1. TaNb3B4O16 (P-4m2): hybrid DFT (HSE06) calculated band-gap energy 4.4 eV
2. Sr2MgAl3 (R-3m): DFT (r2SCAN) calculated band-gap energy 0.0 eV
3. KScTe2 (R-3m): r²SCAN+rVV10 calculated band-gap energy 1.1 eV
4. PdPtBe (P4/mmm): DFT (r2SCAN) calculated band-gap energy 0.0 eV
5. Cu2MgSiTe4 (P-42m): hybrid DFT (HSE06) calculated band-gap energy 0.4 eV
6. RbClF4 (I4/mcm): hybrid DFT (HSE06) calculated band-gap energy 5.5 eV
7. Sb2(AsO4)(PO4) (P21/m): DD-r²SCANH with spin-orbit coupling calculated band-gap energy 6.1 eV
8. monoclinic WO2: rev-vdW-DF2 calculated band-gap energy 0.0 eV
9. SrCaSi (Pnma): DD-RSH-CAM with spin-orbit coupling calculated band-gap energy 0.8 eV
10. NaHSe (R3m): hybrid DFT (HSE06) calculated band-gap energy 3.6 eV
11. FrPb2Ta3O10 (Amm2): hybrid DFT (HSE06) calculated band-gap energy 3.6 eV
12. AlSi3As (Cc): hybrid DFT (HSE06) calculated band-gap energy 1.1 eV
13. Sr2LaAlO5 (Ima2): DFT (r2SCAN) calculated band-gap energy 4.5 eV
14. LiMnAs (P4/nmm): r²SCAN+rVV10 calculated band-gap energy 0.7 eV
15. NaTiON (Pmmn): hybrid DFT (HSE06) calculated band-gap energy 2.0 eV
16. RbTl2BS3 (P21/m): hybrid DFT (HSE06) calculated band-gap energy 2.2 eV
17. CuCdGaS3 (Cm): DD-r²SCANH with spin-orbit coupling calculated band-gap energy 1.5 eV
18. tetragonal PtO: hybrid DFT (HSE06) calculated band-gap energy 1.0 eV; vs observed: PtO (phase not stated): band gap 1.3 eV (anodic passive film on the metal)
19. NH3OF4 (P1), no spin: r²SCAN+rVV10 calculated band-gap energy 3.5 eV
20. ThTiO4 (I41/a): hybrid DFT (HSE06) calculated band-gap energy 5.5 eV
21. Mg(N3)2 (Pnnm): hybrid DFT (HSE06) calculated band-gap energy 4.8 eV
22. Ti3Ni5P4 (Pm): DFT (r2SCAN) calculated band-gap energy 0.0 eV
23. Ca2Ac3Ni2N3 (Cmmm): DFT (r2SCAN) calculated band-gap energy 0.0 eV
24. pyrite-type PtN2: DD-r²SCANH with spin-orbit coupling calculated band-gap energy 1.9 eV
25. KLiZnTe2 (I-4m2): DD-r²SCANH with spin-orbit coupling calculated band-gap energy 2.7 eV
26. Cs2Sn2O3 (I4/mmm): r²SCAN+rVV10 calculated band-gap energy 2.0 eV
27. ZrCuP (Pnma): DFT-PBEsol calculated band-gap energy 0.0 eV
28. ZrI2 (Pnma): vdW-DF3-opt2 calculated band-gap energy 0.2 eV; vs observed: ZrI2 (α (β-MoTe2 type), P21/m): band gap 0.1 eV (approximate, electrical)
29. rhombohedral BaTiO3: HSE06+D3 calculated band-gap energy 3.8 eV; vs observed: BaTiO3 (tetragonal perovskite): band gap 3.2 eV (approximate value)
30. NaTl2PO4 (P21/m): hybrid DFT (HSE06) calculated band-gap energy 4.1 eV
31. KTlTe3 (Cc): r²SCAN+rVV10 calculated band-gap energy 1.2 eV
32. Na2PtH6 (Fm-3m): DFT (r2SCAN) calculated band-gap energy 4.0 eV